Calculated properties

crystal  case  functional  calculated band gap [eV]
rhombohedral alite (Ca<sub>3</sub>SiO<sub>5</sub>)  -3.6% biaxial strain in the (10-10) plane  TASK  5.42